DFT results

We ran r2SCAN on Cs2NaInI4 [#10] and found that its volume is 47.9 Å³/atom.